Simulation summary

HSE06 hybrid DFT run on As₅BIn₄ (Imm2, #44) finished: calculated VBM–CBM gap = 0.36 eV
HSE06+D3(BJ) run on HNbS₂ (R3m, #160) finished: calculated direct band gap = 2.628 eV